Calculations on the overall reaction W(CO)6(g) + 6 O3(g) → W(s) + 6 CO2(g) + 6 O2(g) with RPBE//rev-vdW-DF2 (remark: this method missed its lab check, putting depositions too far uphill) yield a ΔE_elec of reaction of -22.83 eV, a reaction free energy at 200 °C with each gas at 1 bar of -25.63 eV, a reaction free energy at 300 °C with each gas at 1 bar of -26.24 eV and a reaction free energy at 400 °C with each gas at 1 bar of -26.84 eV.

With PBEsol ΔSCF on r²SCAN geometries, we obtain for F on O's site next to a vacancy of O in HfSiO4 (I41/amd) (charge +3, atom: F with 2 Hf at 2.09 to 2.20 Å and 2 O at 2.40 to 2.53 Å, part of the defect) (remark: such values missed their lab check, which had only other elements) a F 1s XPS chemical shift vs. F on the O site (q = +1) of -2.48 eV.

Calculations on an O vacancy holding one H in amorphous In-Al oxide (In:Al = 2:1) (mean over sites) with DFT-HSE06 (remark: a learned potential made the glass; not checked against measurements) yield an insertion energy per H into the vacancy from H2 gas, empty charge state 0, filled charge state +1, EF = CBM (negative means favourable) of -0.30 eV and an insertion energy per H into the vacancy from H2 gas, empty charge state +2, filled charge state +1, EF = CBM (negative means favourable) of -0.16 eV.

With DFT-r2SCAN, we obtain for Fe on Hf's site in HfN (Fm-3m) (remark: not checked against measurements) a heat of solution of iron (references: bulk Fe and bulk Hf) of 2.85 eV.

With rev-vdW-DF2, we obtain for cyclo[C(CHCH3)CHCHCHCH] on Ir(111) with N precoverage 3.9 atoms nm⁻² (lateral cell area: 1.03 nm²) (remark: this method missed its lab check on clean surfaces) an E_ads (negative if bound) of -3.12 eV and a change in adsorbate binding energy from the clean surface (positive = weakened, negative = strengthened) of 0.56 eV.

Calculations on the ligand transfer F* + AlCl2(CH3) → Cl* + AlFCl(CH3), which hands Cl to a top Al atom (originally bonded to 3 O and 3 F) on (0001) surface of fluorinated α-Al2O3, 15.3 F atoms/nm² (A = 1.37 nm² per surface cell) with rev-vdW-DF2//r²SCAN+rVV10 (remark: not checked against measurements; a surface atom is also pulled from its site; the product has a lower form) yield a ΔE (separated reactants → separated products) of 2.24 eV and a desorption energy of the volatile product of 1.55 eV.

With r²SCAN ΔSCF, we obtain for a Ga atom (neighbours O at 1.87, 1.92, 1.96 and 1.97 Å; H at 1.69 Å; nearest metal Zn at 2.77 Å; 1.69 Å from the defect) at an O vacancy holding two H (charge 0; as two H on metals; the missing O was bonded to 3 Ga; nearest metals Ga at 1.8 Å, Ga at 2.1 Å, Ga at 2.2 Å, Ga at 3.1 Å and Zn at 3.4 Å) in amorphous gallium zinc oxide with an atomic Ga:Zn ratio of 5:1 (remark: not checked against measurements; a learned potential made the glass) a Ga 2p BE shift vs. mean Ga BE of the defect-free film of -0.07 eV.

Calculations on the band of the C-C stretch of CH3 bonded to C (the 3rd highest in wavenumber of 4 such; one mode per cell) at the reacting site after the step SiH3(NiPr2) → SiH3* + NiPr2* on clean Ru(0001) (A_cell = 1.0 nm²) with r²SCAN+rVV10 (remark: not checked against measurements; the product may have lower forms) yield a per-cell infrared absorption intensity for light polarized normal to the surface of 0.0 km/mol.

Calculations on an In atom (neighbours O at 2.16, 2.17, 2.20, 2.27, 2.33 and 2.33 Å; nearest metal In at 3.31 Å; 2.8 Å from the defect) at interstitial H (charge +1; as a hydroxyl; nearest metals In at 2.7 Å, In at 2.7 Å, In at 2.8 Å, Ga at 3.1 Å and In at 3.5 Å) in amorphous In-Ga oxide (In:Ga = 3:1) with LAK ΔSCF on r²SCAN geometries (remark: not checked against measurements; a learned potential made the glass; without the cell's charged background, about 0.2 eV higher per unit of positive charge) yield an In 3d BE shift vs. mean In BE of the defect-free film of 0.66 eV.

Calculations on the band of the antisymmetric deformation of CH3 bonded to N (8 modes per cell) at the reacting site after the step O-SiMe3* + SiH(NMe2)3 → O-SiH(NMe2)2* + SiMe3(NMe2) (earlier: SiMe3(NMe2) binds at O-H and loses NMe2 as HNMe2) on low-cristobalite SiO2(101) (single-silanol coverage: 4.9 nm⁻²) (A_cell = 1.6 nm²) with rev-vdW-DF2 (remark: not checked against measurements; the product may have lower forms) yield a per-cell infrared absorption intensity for light polarized normal to the surface of 19 km/mol.

Calculations on Rh_Mg in MgO (total magnetic moment 1 μB for q = +2 and 0 μB for q = +1) with HSE06 + one-dimensional multiphonon theory (remark: other routes probably dominate; such values missed their lab check badly, and real capture can be far faster) yield a direct multiphonon hole capture cross-section at room temperature, charge state +1 of 2.2e-22 cm², a direct multiphonon hole capture cross-section at 150 K, charge state +1 of 3e-23 cm², a direct multiphonon hole capture cross-section at 450 K, charge state +1 of 5.4e-22 cm², a direct multiphonon rate coefficient for hole capture at room temperature into the defect with initial charge q = +1 of 1.7e-15 cm³/s and a thermal activation energy of σp near 300 K, hole capture by the defect in charge state +1 of 0.06 eV.

With rev-vdW-DF2, we obtain for CO2* → CO* + O* on Si/Ti-terminated Ti5Si3(0001) (remark: this method missed its lab check; the program warned about an electronic state; the saddle is mainly another motion than the bond's breaking) an activation barrier relative to the adsorbed reactant of 0.48 eV and a transition-state energy relative to the gas-phase reactant of -1.78 eV.